Q: What does ωB97M-V/SMD//B3LYP-D4 give for transition state 2 for oxidative attack of aqueous H₂SO₅ on the Si-Si bond of the Si model cluster SiH₂F-SiH₃ (3 further explicit waters, etchant at 1 mol/L, its parts already together, multistep oxidation; at this point: Si-O forms, Si-Si breaks, O-O breaks and 2 H transfers)?
A: The WBI of the Si–Si bond to the leaving group is 0.76, the central Si atomic charge (IAO) is 1.01 e and the IAO charge on the leaving Si is 0.34 e.